Calculated properties

compound; symmetry; theory; result
intermetallic LaAg₂Zn₂; I4/mmm; DFT (r2SCAN); "electrons per atom (filled shells, Zn 3d) 10; band centre from the Fermi level (filled shells, Zn 3d) -7.47 eV"
C₇H₇ClN₂; Cc; r²SCAN+rVV10; "mean Bader charge (C) 0.19 e; mean Bader charge (H) 0.27 e; mean Bader charge (N) -1.24 e; mean Bader charge (Cl) -0.74 e"